Relaxed structures from a DFT study of a Si vacancy near the interface of SiO2 on relaxed Si0.75Ge0.25(001)

They can include metastable forms and reference structures, such as a clean host or a free molecule. Learned potentials proposed many of the starting structures, and made any amorphous part.

A periodic cell (Ge24H4O72Si111, charge -2), relaxed in r2SCAN:
211
Lattice="10.9898 0 0 0 10.9898 0 0.0872 0.6446 30.3031" pbc="T T T"
H 2.731 8.341 0.033
O 10.611 5.276 0.136
O 10.927 0.384 0.289
O 5.293 9.123 0.411
O 3.502 10.947 0.381
Ge 6.596 1.212 0.537
Ge 1.728 7.32 0.556
Si 4.694 4.717 0.702
Si 6.577 6.271 0.735
Si 0.96 1.546 0.842
Si 9.877 10.202 0.77
Si 9.509 4.372 0.919
Si 5.769 8.239 1.724
Si 2.733 0.402 1.805
Si 5.583 2.91 1.935
Si 2.876 5.699 1.893
Si 0.105 8.503 1.924
Si 8.204 0.208 2.033
Si 10.827 2.97 2.205
Si 8.2 5.664 2.281
Si 4.209 7.106 3.235
Si 1.53 9.829 3.239
Si 4.14 1.612 3.27
Si 1.447 4.339 3.279
Si 9.683 7.157 3.331
Si 6.939 9.676 3.271
Si 9.515 1.548 3.483
Si 6.913 4.152 3.476
Ge 5.498 0.119 4.61
Si 2.849 8.455 4.641
Ge 0.049 0.134 4.674
Si 2.79 2.964 4.672
Ge 5.489 5.643 4.691
Ge 0.048 5.7 4.679
Si 8.328 8.46 4.732
Si 8.26 2.9 4.89
Ge 1.42 1.575 6.075
Si 4.114 4.293 6.116
Si 9.667 4.315 6.125
Ge 6.935 7.044 6.078
Ge 1.455 7.098 6.076
Si 4.149 9.781 6.076
Si 9.667 9.79 6.14
Ge 6.856 1.488 6.152
Si 2.792 0.158 7.449
Si 5.521 8.426 7.44
Si 0.029 2.937 7.47
Si 5.482 2.919 7.489
Si 2.774 5.675 7.476
Si 8.295 5.666 7.481
Si 0.043 8.425 7.494
Si 8.29 11.143 7.513
Si 4.113 1.544 8.83
Si 9.636 1.585 8.841
Si 1.407 4.281 8.814
Si 6.912 4.281 8.814
Si 4.154 7.061 8.809
Si 9.638 7.05 8.835
Si 1.443 9.775 8.839
Si 6.898 9.756 8.818
Si 2.778 2.937 10.178
Si 8.285 2.967 10.213
Ge 10.979 5.609 10.203
Ge 5.509 5.652 10.198
Si 2.821 8.412 10.214
Si 8.257 8.415 10.18
Ge 5.497 11.129 10.2
Ge 11.017 11.155 10.198
Si 9.597 9.77 11.545
Ge 1.425 1.589 11.611
Ge 6.885 1.594 11.581
Si 4.125 4.262 11.585
Ge 1.446 6.973 11.572
Ge 6.914 7.048 11.624
Si 4.168 9.746 11.648
Si 9.597 4.299 11.677
Si 10.967 8.355 12.821
Si 8.274 11.186 12.912
Si 10.995 2.929 13.004
Si 5.51 2.976 12.98
Si 2.798 5.577 13.008
Si 5.517 8.366 13.046
Si 2.804 11.158 12.964
Si 8.246 5.691 13.078
Si 1.331 9.72 14.104
Si 9.617 1.543 14.329
Si 4.171 1.578 14.329
Si 6.992 9.787 14.3
Si 1.399 4.212 14.403
Si 6.769 4.378 14.415
Si 4.143 6.929 14.378
Si 9.697 7.093 14.373
Si 2.583 8.298 15.479
Si 8.23 2.978 15.628
Si 8.848 8.978 15.578
Ge 10.744 10.783 15.583
Ge 5.603 11.149 15.679
Si 2.647 2.699 15.793
Ge 0.143 5.754 15.774
Ge 5.553 5.8 15.987
Ge 3.661 10.01 16.653
Si 1.786 0.582 16.857
Si 7.103 1.511 17.047
Si 4.155 4.121 17.017
Ge 9.668 4.258 17.08
Si 1.826 6.832 17.14
H 10.574 3.207 17.746
Si 8.137 8.52 17.773
O 8.339 0.805 17.929
O 8.1 6.932 18.076
H 3.875 9.592 18.107
Si 5.387 2.522 18.218
O 6.634 9.025 18.29
O 1.739 0.549 18.54
O 3.536 4.681 18.494
O 1.009 7.495 18.53
O 4.231 1.412 18.635
Si 8.752 5.642 18.815
O 9.131 9.421 18.763
Si 8.704 10.929 19.236
Si 2.828 1.363 19.424
O 1.006 5.039 19.369
Si 2.425 4.333 19.589
O 2.111 2.777 19.653
O 5.838 3.113 19.683
Si 0.462 6.526 19.697
O 9.859 6.35 19.779
Si 6.434 9.431 19.846
O 7.776 4.876 19.87
O 9.852 0.656 20.149
O 7.33 10.764 20.127
O 4.891 9.651 20.287
Si 6.496 4.24 20.597
O 7.01 8.237 20.818
O 3.172 0.842 20.916
O 5.471 5.44 20.91
O 3.741 7.367 20.919
O 2.942 4.81 21.055
O 0.909 6.915 21.219
Si 4.048 5.882 21.481
Si 4.14 8.826 21.47
Si 10.306 11.312 21.668
O 9.916 9.763 21.88
O 6.844 3.506 22.013
O 2.816 9.555 22.026
O 0.88 11.453 22.031
Si 2.455 11.133 22.161
Si 6.751 8.108 22.409
O 9.487 1.227 22.725
Si 0.448 6.654 22.733
O 5.245 8.668 22.681
O 6.931 6.585 22.892
O 10.084 7.474 23.032
O 10.941 5.157 23.138
O 4.03 5.95 23.098
Si 9.45 8.928 23.162
O 7.838 8.96 23.253
Si 6.385 3.132 23.512
O 3.029 0.62 23.598
O 5.04 2.251 23.64
O 1.69 7.035 23.721
Si 9.08 1.864 24.146
O 7.524 2.219 24.175
Si 7.05 5.886 24.342
Si 3.057 6.393 24.305
O 9.948 3.179 24.417
O 6.201 4.508 24.358
Si 10.051 4.777 24.439
O 10.032 9.498 24.53
Si 4.008 1.44 24.582
O 8.599 5.484 24.553
O 2.743 5.085 25.186
O 3.842 7.456 25.242
O 9.312 0.862 25.386
O 3.111 2.505 25.399
O 6.463 6.939 25.445
O 4.737 11.495 25.711
O 10.839 5.202 25.782
Si 10.094 10.505 25.752
O 0.674 10.795 25.993
Si 3.197 3.909 26.172
Si 5.147 7.557 26.198
O 5.289 9.109 26.653
O 4.656 4.152 26.82
Si 4.536 10.509 26.998
O 9.445 9.835 27.078
O 2.944 10.274 27.197
O 2.238 3.883 27.448
Si 10.603 5.119 27.366
Si 1.478 10.889 27.388
O 4.944 6.669 27.54
O 9.111 5.635 27.735
O 1.463 1.434 27.835
O 10.768 3.59 27.929
Si 5.178 5.128 27.995
O 0.701 6.121 28.048
O 6.734 4.722 28.136
Si 1.238 2.955 28.278
O 5.057 11.111 28.43
Si 10.1 9.538 28.525
O 0.672 10.008 28.481
Si 7.979 5.431 28.866
O 10.124 7.989 28.926
O 4.445 4.942 29.427
Si 0.328 6.972 29.384
O 7.417 6.817 29.532
H 7.383 2.386 29.599
O 9.282 10.336 29.662
O 1.563 3.055 29.848
O 8.579 4.467 30.038
Si 5.063 11.227 30.076

A periodic cell (Ge24H4O72Si111, charge -2), relaxed in r2SCAN:
211
Lattice="10.9898 0 0 0 10.9898 0 0.0872 0.6446 30.3031" pbc="T T T"
H 2.689 8.308 0.009
O 10.533 5.289 0.089
O 10.909 0.377 0.294
O 5.271 9.093 0.386
O 3.475 10.919 0.384
Ge 6.568 1.185 0.545
Ge 1.681 7.287 0.525
Si 4.667 4.686 0.72
Si 6.555 6.24 0.73
Si 9.853 10.19 0.758
Si 0.944 1.525 0.883
Si 9.482 4.353 0.905
Si 5.737 8.215 1.708
Si 2.716 0.358 1.819
Si 5.558 2.881 1.949
Si 2.84 5.678 1.885
Si 0.074 8.478 1.911
Si 8.18 0.182 2.035
Si 10.797 2.961 2.213
Si 8.174 5.63 2.277
Si 4.18 7.087 3.223
Si 1.509 9.791 3.236
Si 4.118 1.577 3.278
Si 1.424 4.317 3.284
Si 9.656 7.125 3.324
Si 6.909 9.64 3.26
Si 9.487 1.532 3.483
Si 6.895 4.122 3.481
Si 2.826 8.424 4.644
Ge 5.476 11.07 4.609
Ge 0.027 0.11 4.656
Si 2.768 2.935 4.672
Ge 5.463 5.616 4.674
Ge 0.02 5.671 4.68
Si 8.292 8.418 4.722
Si 8.237 2.871 4.899
Ge 1.4 1.543 6.076
Si 4.101 4.266 6.103
Si 9.649 4.281 6.134
Ge 6.905 7 6.088
Ge 1.431 7.064 6.075
Si 4.128 9.75 6.084
Si 9.64 9.756 6.104
Ge 6.836 1.447 6.15
Si 5.464 2.891 7.474
Si 11.007 2.905 7.481
Si 2.764 5.637 7.466
Si 8.276 5.624 7.496
Si 5.494 8.392 7.453
Si 10.995 8.405 7.465
Si 2.772 11.119 7.462
Si 8.282 11.094 7.492
Si 4.108 1.529 8.828
Si 9.63 1.518 8.827
Si 6.901 4.213 8.825
Si 1.413 4.254 8.818
Si 4.109 7.03 8.82
Si 9.625 7.034 8.826
Si 1.389 9.744 8.824
Si 6.898 9.718 8.811
Si 2.764 2.899 10.195
Si 8.285 2.864 10.209
Ge 5.486 5.61 10.174
Ge 10.993 5.607 10.185
Si 2.728 8.374 10.209
Si 8.257 8.391 10.189
Ge 5.506 11.11 10.174
Ge 10.998 11.114 10.226
Si 4.083 9.761 11.542
Ge 6.936 1.472 11.633
Ge 1.416 1.552 11.639
Si 4.109 4.244 11.582
Si 9.661 4.205 11.582
Ge 6.892 7.009 11.585
Si 9.59 9.727 11.599
Ge 1.36 6.986 11.663
Si 5.517 2.909 12.912
Si 8.319 5.593 12.9
Si 5.405 8.387 12.887
Si 10.997 2.896 13.033
Si 2.755 5.551 13.017
Si 10.895 8.374 12.997
Si 2.789 11.109 12.979
Si 8.316 11.071 13.059
Si 6.917 4.273 14.225
Si 1.331 9.748 14.247
Si 4.212 1.547 14.288
Si 4.087 7.014 14.292
Si 6.835 9.627 14.277
Si 9.731 1.472 14.425
Si 9.553 6.935 14.399
Si 1.4 4.213 14.451
Si 8.308 2.962 15.602
Ge 5.781 5.908 15.562
Si 7.638 7.798 15.557
Si 2.616 8.321 15.607
Si 2.865 2.841 15.748
Ge 5.618 11.118 15.658
Ge 0.11 5.785 15.856
Ge 10.94 10.864 15.886
Ge 3.685 10.108 16.722
Si 1.952 0.812 16.823
Si 7.133 1.5 16.96
Si 4.428 4.292 16.951
Si 0.685 7.93 16.97
Ge 9.649 4.26 17.151
O 8.358 0.766 17.814
H 10.566 3.206 17.797
Si 7.783 8.242 17.841
Si 5.523 2.6 18.216
O 3.598 5.11 18.164
H 3.915 9.738 18.184
O 7.799 6.731 18.444
O 1.853 0.761 18.517
O 6.381 8.867 18.467
O 8.911 9.262 18.527
O 0.983 7.806 18.649
O 4.405 1.486 18.7
Si 8.779 5.565 18.987
O 1.145 5.268 19.146
Si 8.692 10.799 19.056
Si 2.595 4.625 19.33
Si 2.946 1.554 19.392
O 2.399 3.056 19.375
O 5.955 3.28 19.637
Si 0.523 6.658 19.678
O 9.933 6.408 19.754
O 9.896 0.425 19.976
Si 6.391 9.479 19.961
O 7.359 10.773 20.016
O 8.035 4.749 20.191
O 4.914 9.866 20.487
Si 6.58 4.294 20.691
O 3.104 5.027 20.808
O 3.088 1.092 20.94
O 5.627 5.582 20.889
O 6.991 8.365 21.007
O 3.883 7.529 21.063
O 0.982 6.907 21.224
Si 4.185 5.996 21.459
Si 4.179 8.999 21.64
Si 10.245 11.256 21.55
O 9.894 9.723 21.891
O 0.796 0.51 21.966
O 6.68 3.51 22.099
O 2.802 9.711 22.055
Si 2.384 11.282 22.137
O 9.347 1.222 22.51
Si 6.745 8.22 22.595
Si 0.512 6.643 22.736
O 5.261 8.851 22.88
O 6.834 6.671 23.031
O 10.14 7.453 23.026
O 11.013 5.147 23.148
O 4.053 5.846 23.067
Si 9.524 8.907 23.216
O 7.918 8.965 23.43
O 2.906 0.754 23.597
Si 6.316 3.141 23.615
O 1.763 7.024 23.712
O 4.925 2.357 23.791
Si 9 1.819 23.971
O 7.435 2.115 24.134
O 9.823 3.169 24.204
Si 3.11 6.33 24.29
Si 10.053 4.739 24.391
Si 7.089 5.916 24.437
O 6.285 4.512 24.485
O 8.658 5.557 24.524
O 10.228 9.456 24.541
Si 3.895 1.463 24.652
O 9.331 0.817 25.184
O 2.742 5.04 25.177
O 3.928 7.372 25.218
O 2.99 2.46 25.539
O 6.541 6.928 25.594
Si 10.147 10.538 25.707
O 4.646 11.45 25.703
O 10.82 5.003 25.785
O 0.684 10.94 26.034
Si 3.142 3.9 26.229
Si 5.166 7.523 26.255
O 5.258 9.084 26.685
O 4.617 4.121 26.842
O 9.447 9.912 27.032
Si 4.494 10.482 27.013
O 2.91 10.226 27.231
Si 10.567 5.035 27.369
Si 1.481 10.924 27.435
O 2.199 3.943 27.517
O 4.901 6.636 27.585
O 9.069 5.552 27.712
O 1.558 1.445 27.945
O 10.756 3.534 28.003
Si 5.141 5.088 28.024
O 0.633 6.1 28.003
O 6.695 4.674 28.15
Si 1.252 2.963 28.357
O 5.028 11.111 28.426
Si 10.068 9.563 28.487
O 0.638 10.031 28.485
O 10.087 8 28.84
Si 7.95 5.379 28.865
Si 0.268 6.969 29.331
O 4.411 4.889 29.452
O 7.4 6.773 29.527
H 7.352 2.357 29.604
O 9.253 10.337 29.644
O 1.569 3.079 29.925
O 8.549 4.42 30.039
Si 5.036 11.207 30.076

A periodic cell (Ge24H4O72Si111, charge +2), relaxed in HSE06:
211
Lattice="10.9898 0 0 0 10.9898 0 0.0872 0.6446 30.3031" pbc="T T T"
H 2.708 8.319 0.074
O 10.526 5.33 0.177
O 10.925 0.373 0.334
O 3.508 10.909 0.441
O 5.292 9.097 0.455
Ge 6.583 1.186 0.566
Ge 1.691 7.296 0.568
Si 4.675 4.701 0.735
Si 0.965 1.539 0.847
Si 6.567 6.238 0.772
Si 9.87 10.189 0.776
Si 9.475 4.365 0.943
Si 2.725 0.383 1.835
Si 5.765 8.211 1.753
Si 2.855 5.687 1.922
Si 5.57 2.888 1.966
Si 0.09 8.488 1.954
Si 8.198 0.188 2.057
Si 10.824 2.962 2.215
Si 8.178 5.636 2.334
Si 4.133 1.593 3.308
Si 1.44 4.318 3.308
Si 4.195 7.087 3.268
Si 6.943 9.65 3.3
Si 1.518 9.81 3.28
Si 9.673 7.137 3.365
Si 9.511 1.536 3.502
Si 6.894 4.126 3.521
Ge 5.497 11.081 4.636
Ge 0.039 0.124 4.713
Si 2.787 2.949 4.705
Ge 5.474 5.627 4.73
Ge 0.043 5.675 4.71
Si 2.848 8.435 4.683
Si 8.323 8.438 4.768
Si 8.26 2.88 4.925
Ge 1.418 1.568 6.119
Ge 6.932 7.024 6.121
Ge 1.458 7.06 6.116
Si 4.157 9.761 6.12
Ge 6.858 1.456 6.183
Si 4.108 4.27 6.159
Si 9.671 4.293 6.166
Si 9.662 9.761 6.178
Si 0.04 2.934 7.535
Si 5.478 2.892 7.518
Si 2.779 5.64 7.541
Si 8.3 5.643 7.522
Si 0.042 8.386 7.527
Si 5.533 8.414 7.498
Si 2.791 11.129 7.483
Si 8.296 11.117 7.554
Si 6.922 4.243 8.836
Si 4.104 1.528 8.867
Si 9.661 1.546 8.877
Si 1.416 4.268 8.922
Si 4.16 7.041 8.856
Si 9.648 7.014 8.892
Si 1.438 9.746 8.857
Si 6.919 9.745 8.889
Si 8.304 2.924 10.224
Ge 5.532 5.625 10.215
Si 2.806 8.401 10.24
Si 8.314 8.41 10.242
Ge 0.049 11.11 10.248
Ge 5.486 11.131 10.243
Si 2.775 2.878 10.27
Ge 10.988 5.613 10.329
Ge 6.913 1.576 11.609
Si 4.138 4.252 11.599
Ge 6.954 7.026 11.626
Ge 1.436 1.481 11.73
Si 9.613 4.189 11.73
Ge 1.429 7.065 11.7
Si 4.128 9.741 11.659
Si 9.648 9.759 11.653
Si 5.55 2.986 12.98
Si 2.76 5.539 12.999
Si 5.515 8.38 12.971
Si 8.243 11.115 12.959
Si 10.948 2.758 13.122
Si 8.322 5.67 13.054
Si 11.007 8.467 13.106
Si 2.838 11.081 13.139
Si 4.138 6.968 14.241
Si 4.31 1.543 14.333
Si 6.955 9.695 14.296
Si 1.393 4.13 14.364
Si 6.873 4.385 14.369
Si 9.722 7.014 14.437
Si 9.451 1.422 14.498
Si 1.472 9.673 14.568
Si 2.746 2.688 15.668
Si 8.231 3.027 15.676
Si 2.881 8.207 15.745
Si 8.461 8.547 15.703
Ge 5.746 11.159 15.729
Ge 0.102 5.553 15.814
Ge 5.514 5.824 15.762
O 0.832 10.639 15.975
Ge 9.77 10.692 16.363
Si 2.103 0.551 16.771
Ge 3.942 10.007 16.845
Si 3.994 4.309 16.916
Si 6.935 1.771 17.089
Si 6.979 7.269 17.134
Ge 9.784 4.029 17.21
Si 1.703 6.714 17.158
H 10.741 2.909 17.644
O 2.75 5.351 17.824
O 7.66 6.041 17.935
O 7.959 1.365 18.337
Si 5.209 2.79 18.252
O 6.305 8.202 18.289
H 4.062 9.744 18.334
O 1.741 0.671 18.389
O 4.219 1.514 18.567
O 1.127 7.357 18.564
Si 8.966 11.163 18.767
Si 8.757 5.358 18.896
O 2.253 3.073 19.037
O 7.999 9.941 19.199
Si 2.771 1.571 19.287
Si 2.233 4.619 19.298
O 0.707 5.018 19.499
O 9.696 6.578 19.468
Si 6.75 9.01 19.627
O 5.789 3.309 19.652
Si 0.287 6.573 19.743
O 9.935 0.602 19.998
O 8.018 4.638 20.136
O 5.4 9.753 20.173
O 3.146 5.106 20.482
Si 6.543 4.273 20.695
O 3.951 7.586 20.741
O 2.942 1.328 20.849
O 5.639 5.601 20.816
O 7.238 8.079 20.857
O 0.765 6.968 21.213
Si 4.175 6.076 21.27
Si 4.43 9.037 21.29
O 3.113 9.876 21.627
Si 10.299 11.261 21.571
O 9.885 9.727 21.798
O 0.879 11.353 21.915
Si 2.481 11.309 22.04
O 6.655 3.48 22.066
Si 6.852 8.105 22.445
O 9.476 1.206 22.591
O 5.378 8.775 22.582
O 3.923 5.92 22.842
Si 0.451 6.694 22.795
O 6.9 6.604 22.994
O 10.099 7.505 23.093
O 10.994 5.191 23.163
Si 9.501 8.976 23.174
O 7.896 8.989 23.287
O 3.011 0.685 23.506
Si 6.352 3.123 23.61
O 1.757 7.079 23.666
O 5.034 2.23 23.755
Si 9.111 1.849 24.044
O 7.562 2.219 24.115
O 10.003 3.155 24.247
Si 3.124 6.361 24.195
O 6.214 4.514 24.427
Si 10.085 4.737 24.439
Si 7.092 5.877 24.429
O 8.635 5.441 24.524
O 10.157 9.592 24.473
Si 3.947 1.417 24.623
O 2.826 5.054 25.075
O 4.007 7.381 25.073
O 9.354 0.883 25.297
O 3.039 2.486 25.405
O 6.566 6.919 25.554
Si 10.145 10.557 25.742
O 4.626 11.426 25.725
O 10.825 5.099 25.815
O 0.707 10.862 26.029
Si 3.163 3.902 26.155
Si 5.18 7.515 26.198
O 5.258 9.064 26.656
O 4.601 4.099 26.858
O 9.46 9.883 27.044
Si 4.497 10.449 27.035
O 2.919 10.191 27.263
O 2.156 3.921 27.393
Si 10.569 5.049 27.404
Si 1.492 10.893 27.437
O 4.871 6.617 27.503
O 9.073 5.562 27.756
O 1.56 1.434 27.884
O 10.746 3.527 27.975
Si 5.129 5.096 28.015
O 0.644 6.072 28.086
O 6.685 4.702 28.169
Si 1.248 2.95 28.29
Si 10.079 9.557 28.507
O 0.642 10.038 28.508
O 5.038 11.059 28.457
Si 7.943 5.392 28.893
O 10.105 8 28.872
Si 0.268 6.969 29.384
O 4.417 4.951 29.463
H 7.383 2.377 29.643
O 7.396 6.778 29.575
O 9.272 10.328 29.673
O 1.572 3.057 29.864
O 8.544 4.443 30.08
Si 5.053 11.189 30.101

A periodic cell (Ge24H4O72Si111, charge +1, net moment 1 μB), relaxed in HSE06:
211
Lattice="10.9898 0 0 0 10.9898 0 0.0872 0.6446 30.3031" pbc="T T T"
H 2.744 8.335 0.079
O 10.589 5.308 0.166
O 10.956 0.357 0.351
O 5.307 9.11 0.443
O 3.524 10.926 0.426
Ge 6.615 1.187 0.547
Ge 1.735 7.308 0.579
Si 4.707 4.719 0.74
Si 6.59 6.263 0.789
Si 9.895 10.186 0.811
Si 0.981 1.534 0.861
Si 9.506 4.375 0.931
Si 5.781 8.231 1.75
Si 2.753 0.386 1.833
Si 5.603 2.889 1.943
Si 2.885 5.688 1.922
Si 0.122 8.482 1.958
Si 8.217 0.195 2.06
Si 10.839 2.965 2.21
Si 8.216 5.645 2.325
Si 4.17 1.592 3.29
Si 1.467 4.312 3.295
Si 4.225 7.089 3.258
Si 6.968 9.653 3.293
Si 1.554 9.803 3.265
Si 9.711 7.133 3.361
Si 9.538 1.535 3.495
Si 6.933 4.119 3.494
Ge 5.524 11.078 4.624
Ge 0.072 0.112 4.681
Si 2.817 2.938 4.683
Ge 5.51 5.614 4.698
Ge 0.076 5.666 4.699
Si 2.877 8.429 4.667
Si 8.356 8.435 4.751
Si 8.286 2.873 4.908
Ge 1.455 1.536 6.082
Si 4.147 4.255 6.126
Si 9.703 4.277 6.141
Ge 1.497 7.048 6.095
Ge 6.97 7.004 6.083
Si 4.188 9.746 6.097
Ge 6.893 1.445 6.163
Si 9.705 9.759 6.151
Si 0.068 2.891 7.479
Si 5.516 2.878 7.489
Si 2.821 5.619 7.504
Si 8.333 5.629 7.488
Si 0.085 8.383 7.494
Si 5.566 8.383 7.451
Si 2.827 11.109 7.459
Si 8.331 11.102 7.526
Si 4.158 1.498 8.832
Si 9.685 1.536 8.85
Si 1.457 4.207 8.836
Si 6.953 4.234 8.806
Si 4.207 7.013 8.819
Si 9.689 7.007 8.834
Si 1.486 9.725 8.839
Si 6.956 9.703 8.829
Si 2.82 2.85 10.209
Si 8.327 2.924 10.197
Ge 0.037 5.554 10.192
Ge 5.568 5.602 10.201
Si 2.871 8.363 10.209
Si 8.334 8.374 10.19
Ge 0.07 11.089 10.204
Ge 5.541 11.076 10.188
Ge 1.483 1.461 11.649
Ge 6.951 1.525 11.553
Si 4.175 4.208 11.569
Ge 1.487 6.927 11.557
Ge 7.002 6.993 11.616
Si 4.218 9.692 11.634
Si 9.663 9.716 11.585
Si 9.652 4.238 11.655
Si 5.538 2.879 12.926
Si 0.052 8.288 12.86
Si 8.33 11.143 12.924
Si 11.021 2.835 12.969
Si 2.825 5.508 12.979
Si 5.633 8.366 13.002
Si 2.86 11.013 13.033
Si 8.357 5.656 13.071
Si 1.397 9.548 14.248
Si 4.24 1.485 14.307
Si 9.687 1.469 14.344
Si 1.422 4.118 14.34
Si 6.926 4.223 14.29
Si 4.207 6.948 14.25
Si 7.052 9.764 14.322
Si 9.773 7.063 14.425
Si 8.296 2.901 15.63
Ge 5.435 5.495 15.646
Si 2.799 8.179 15.629
Si 8.874 8.935 15.624
Ge 10.78 10.705 15.628
Si 2.621 2.551 15.67
Ge 5.651 11.112 15.715
Ge 0.111 5.542 15.781
Ge 3.73 10.009 16.759
Si 1.798 0.522 16.887
Si 3.98 4.067 16.857
Si 7.062 1.565 17.054
Si 1.76 6.627 17.134
Ge 9.596 4.211 17.168
O 2.81 5.223 17.797
Si 8.083 8.569 17.809
H 10.458 3.165 17.888
O 8.265 0.902 17.988
O 7.948 6.957 18.036
Si 5.331 2.647 18.247
H 3.914 9.633 18.221
O 6.602 9.108 18.318
O 1.797 0.62 18.559
O 1.243 7.243 18.58
O 4.361 1.381 18.656
Si 8.682 5.733 18.81
O 9.095 9.487 18.751
O 2.428 2.985 19.103
Si 2.283 4.53 19.28
Si 8.687 10.995 19.267
Si 2.912 1.47 19.368
O 0.747 4.911 19.465
O 5.756 3.371 19.626
O 9.815 6.571 19.632
Si 0.403 6.475 19.77
O 7.813 4.944 19.92
Si 6.418 9.525 19.884
O 9.855 0.703 20.145
O 7.334 10.833 20.165
O 4.886 9.825 20.29
O 3.093 5.062 20.521
Si 6.477 4.391 20.635
O 6.948 8.314 20.839
O 3.07 1.202 20.934
O 5.52 5.654 20.892
O 3.73 7.565 20.905
O 0.877 6.857 21.251
Si 4.042 6.054 21.355
Si 4.129 9.015 21.48
Si 10.281 11.416 21.695
O 2.796 9.79 21.915
O 9.965 9.862 21.941
O 0.847 0.653 22.027
O 6.737 3.586 22.003
Si 2.42 11.35 22.156
Si 6.716 8.225 22.447
O 9.416 1.335 22.694
O 5.215 8.823 22.689
Si 0.402 6.689 22.797
O 3.806 5.875 22.928
O 6.87 6.713 22.951
O 10.043 7.534 22.975
O 10.909 5.196 23.184
Si 9.445 8.997 23.188
O 7.833 9.081 23.223
Si 6.335 3.226 23.535
O 3.012 0.736 23.595
O 5.015 2.323 23.674
O 1.651 7.095 23.748
Si 9.038 1.917 24.152
O 7.504 2.345 24.168
O 6.143 4.617 24.341
Si 3.023 6.386 24.263
Si 7.039 5.965 24.378
O 9.947 3.195 24.457
Si 10.023 4.792 24.486
O 8.573 5.505 24.526
Si 3.995 1.505 24.625
O 10.003 9.465 24.595
O 3.926 7.414 25.113
O 2.729 5.105 25.174
O 9.227 0.846 25.33
O 3.089 2.55 25.439
O 6.509 6.997 25.51
O 4.716 11.533 25.722
O 10.796 5.233 25.82
Si 10.039 10.53 25.777
O 0.609 10.861 25.998
Si 3.17 3.955 26.205
Si 5.137 7.577 26.189
O 5.221 9.13 26.62
O 4.626 4.192 26.85
Si 4.496 10.532 27
O 9.399 9.893 27.118
O 2.902 10.319 27.165
Si 10.581 5.141 27.409
Si 1.439 10.933 27.38
O 2.202 3.933 27.468
O 4.892 6.698 27.523
O 1.444 1.471 27.833
O 9.092 5.656 27.775
O 10.749 3.615 27.968
Si 5.155 5.172 28.017
O 0.683 6.14 28.076
O 6.709 4.767 28.157
Si 1.221 2.982 28.298
O 5.025 11.086 28.447
Si 10.086 9.568 28.544
O 0.653 10.042 28.474
Si 7.96 5.448 28.899
O 10.127 8.019 28.937
Si 0.311 6.993 29.404
O 4.445 5.001 29.461
H 7.42 2.376 29.624
O 7.41 6.826 29.588
O 9.288 10.341 29.71
O 1.563 3.044 29.866
O 8.561 4.478 30.067
Si 5.068 11.202 30.09
